Simulation summary

bare Co(0001) slab, surface Co atom (bonded to 9 Co, and to C of the adsorbate; 0.1 Å above the adsorbate-free surface's top heavy atom; one of 3 alike) beside intact adsorbed CO, adsorbed at a surface density of 1.19 × 10¹⁴ per cm²; r2SCAN ΔSCF on r2SCAN+rVV10 geometries (remark: its calibration, in a metal, may not carry over; about the mean of a spin-split line); Co 2p3/2 binding energy (referenced to the Fermi level, calibrated to one measured line) 778.33 eV
clean CoSi2(111) surface with Si–Co–Si trilayer termination, surface Co atom (bonded to 7 Si, and to I of the adsorbate; 0.5 Å below the adsorbate-free surface's top heavy atom; one of 2 alike) beside intact adsorbed HfI4, adsorbed at a surface density of 0.91 × 10¹⁴ per cm²; PBEsol ΔSCF on r2SCAN+rVV10 geometries (remark: its lab check passed, but had no case like this; its calibration, in a metal, may not carry over; at best metastable, as a reacted form is lower); Co 2p3/2 binding energy (referenced to the Fermi level, calibrated to one measured line) 778.36 eV